When the (100) surface of GaNi3Pt4 (space group I4/mmm) (3.8 Å slab) is calculated with DFT-HSE06, the calculated band gap is 0.0 eV.
When the N(O) defect (site 1 of 3) in FInO4W (space group C2/m) (sublattice concentration 1/16) is calculated with optB88-vdW, the net spin moment of the cell is 1 μB and the largest spin moment on one atom is 0.506 μB.
When MoSiV (space group P-62m) is calculated with DFT-PBEsol, the bulk modulus is 232 GPa.
When Cl2O4PbSb2Sn (space group Amm2) is calculated with DFT-r2SCAN, the mean electron effective mass is 0.34 electron masses.
When filled β-Mn-type Mo3NNi2 is calculated with BEEF-vdW (remark: doubtful: the average over energy may be far from the value at the Fermi level itself, and can even change the other way), the density of states within about 0.4 eV of the Fermi level is 0.649 states/eV per atom.
When F6LiRb2V (space group Fm-3m) is calculated with DFT-PBEsol, the spin polarisation near the Fermi level is 100 % and the largest spin moment on one atom is 1.504 μB.
When the neutral Cu(Zr) defect in Cu2MnS4Zr (space group Fmm2) (32 atoms/cell) is calculated with DFT-r2SCAN (remark: doubtful: the moment doesn't fit the electron count, so bands are partly filled on this k-mesh), the calculated widest gap near the Fermi level is 0.920 eV and the calculated gap between filled and empty levels is 0.000 eV.
We ran PET-MAD-S 1.6 (machine-learned potential) on a bismuth substitutional on aluminum in Pt3Al (space group P4/mbm) (site fraction 1/8) and found that its substitution energy is 3.1 eV.
When AlN2Zr4 (space group Cmcm) is calculated with DFT-PBEsol, the formation energy is -1.3 eV per atom.
When As substituting for Te in Rb2ZnTe2 (space group Ibam) (1 in 12) is calculated with DFT-r2SCAN, the net spin moment of the cell is 1 μB and the largest spin moment on one atom is 0.416 μB.
We ran DFT-PBEsol on the (110) surface of fluorite-type radium difluoride (11.2 Å slab) and found that its surface energy is 0.4 J/m².
When the (010) surface of CSi3Sn (space group Imm2) (3.8 Å slab) is calculated with DFT-r2SCAN, the density of states within about 0.2 eV of the Fermi level is 0.199 states/eV per atom.
When a neutral Mo vacancy in B2 WMo (space group Pm-3m) (32-atom cell) is calculated with DFT-HSE06, the density of states within about 0.4 eV of the Fermi level is 0.374 states/eV per atom.
We ran TM on the (100) surface of AuGaNi2 (space group Pmma) (8.9 Å slab) (remark: doubtful: it includes the strain energy of another functional's geometry) and found that its surface energy is 2.1 J/m².
We ran DFT-PBEsol on CrPt4V3 (space group I4/mmm) (remark: doubtful) and found that its volume is 14 Å³ per atom.
We ran DFT-r2SCAN on a (110) film of FeGaMn2 (roughly 8 Å in thickness, outermost Ga sites occupied by Al) (remark: doubtful) and found that its work function is 4.7 eV.
We ran BLYP on the I(Se) defect (site 3 of 4) in a sheet of PtSSe (sublattice concentration 1/12) and found that its calculated widest gap near the Fermi level is 1.123 eV and its calculated gap between filled and empty levels is 0.000 eV.
We ran BLYP on the Sc(Ta) defect (site 2 of 2) in C4MoTa4V (space group P-1) (sublattice concentration 1/12) and found that its density of states within about 0.4 eV of the Fermi level is 0.523 states/eV per atom.
When the (100) surface of Hg2MgTe5Zn2 (space group I-4m2) (8.9 Å slab) is calculated with PBEsol+D3, the ionization potential is 5.2 eV.
We ran r²SCAN+D3(BJ) on Hf substituting for Sb in rhombohedral Sb (space group R-3m) (1 in 54) and found that its substitution energy is 0.8 eV.
We ran r²SCAN+SOC on the Sn(Sb) defect in AsCu2SbSr (space group P4/nmm) (sublattice concentration 1/8) (remark: doubtful: it includes the strain energy of another functional's geometry) and found that its substitution energy is 0.7 eV.
When MoRe3Sn4W4 (space group Amm2) is calculated with DFT-PBEsol, the longitudinal speed of sound in a polycrystal is 4.510 km/s, the transverse speed of sound in a polycrystal is 2.486 km/s and the elastic Debye temperature is 314.2 K.
We ran DFT-PBEsol on the (001) surface of FeB-type lanthanum monosilicide (space group Pnma) (9.0 Å slab) and found that its surface energy is 1.2 J/m².
We ran DFT-HSE06 on the Ta(Hf) defect in HfTe5 (hafnium pentatelluride) (space group Cmcm) (sublattice concentration 1/6) and found that its calculated gap between filled and empty levels is 0.000 eV.
When the (010) surface of V4W5 (space group C2/m) (4.3 Å slab) is calculated with r²SCAN+SOC, the work function is 4.7 eV.
When the neutral Ag(Au) defect in AgAuIn2Ni (space group P3m1) (30 atoms/cell) is calculated with DFT (LDA), the density of states within about 0.4 eV of the Fermi level is 0.488 states/eV per atom.
When the (010) surface of PRhTa (space group Pnma) (3.7 Å slab) is calculated with DFT-r2SCAN, the surface energy is 2.1 J/m².
We ran MACE-MPA-0 (machine-learned potential) on the (110) surface of ordered MgSe0.5Te0.5 (space group I-42d) (8.8 Å slab) and found that its surface energy is 0.4 J/m².
When the (100) surface of Au3InSb2 (space group I4/mmm) (7.9 Å slab) is calculated with N12-SX (remark: doubtful), the density of states within about 0.2 eV of the Fermi level is 0.405 states/eV per atom.
We ran DFT-HSE06 on the neutral V(Se) defect in a sheet of ordered InSe0.5S0.5 (32 atoms/cell) (remark: doubtful) and found that its electron affinity is 4.4 eV.
When the neutral H(i) defect in Ba2LaO7Ti2 (space group I4/mmm) (24 atoms/cell) is calculated with DFT-PBEsol, the density of states within about 0.4 eV of the Fermi level is 0.171 states/eV per atom.
We ran DFT (LDA) on the neutral Al(P) defect (site 2 of 6) in Al2BP3 (space group Cm) (72-atom host supercell, chemical potentials taken from the elemental phases) (remark: doubtful: it includes the strain energy of another functional's geometry) and found that its formation energy is 2.6 eV.